At the r2SCAN level, (001) cleavage through a layer of substitutional C on Si sites in MoSi<sub>2</sub> [I4/mmm, #139] (C11b structure, 2.44 C per nm² or 1 per 4 primitive cells of the plane, charge-neutral cell, cleaved between atomic planes 1.33 Å apart, Si-terminated on both sides) (remark: not checked against measurements) shows a change in rigid work of separation per C atom relative to the pure crystal of -1.94 eV, a maximum traction under rigid separation of 31.1 GPa and a relative change in cohesive strength (peak traction) vs. the pure crystal of -12.1 %.